Computed values

Within GGA-PBEsol, Al1 Ni2 Ru1 [Fm-3m] (in the unit cell of MnNi2Al) is found to have a total magnetic moment per atom of 0.26 μB per atom.
In7 N1 P6 [Imm2] (applied [010]–[001] shear of +1.2%) was studied in PET-MAD-S 1.6+D3(BJ) (machine-learned potential), where its E_strain equals 0.575 meV/atom and its shear component of the stress tensor equals 0.604 GPa.
Within r²SCAN, InGaPSb [R3m] (-1.5% biaxial strain in the (0001) plane) is found to have a theoretical lowest direct band-gap energy E_dir of 0.470 eV.
C1 Li6 Te1 [P-6m2] was studied in PBE+SOC, where its D(E) averaged from about 0.2 eV below to about 0.2 eV above E_F equals 0.102 states/eV per atom.
Within GGA-PBEsol, Al1 Ni1 Ru1 Ta1 [P4mm] is found to have a theoretical bandgap of 0.00 eV.
Within GGA-PBEsol, a nanosheet of S1 Te1 W1 (isotropic in-plane strain of +0.5%) (remark: doubtful) is found to have an IP of 4.31 eV.
Within GGA-PBEsol, Mo2 Ta1 [I4/mmm] is found to have a cell volume per atom of 16.0 A^3/atom.
Within GGA-PBEsol, As1 Ca2 Hg2 Sb1 [P4mm] (remark: doubtful: it includes the strain energy of another functional's geometry) is found to have a formation enthalpy of -0.50 eV/atom.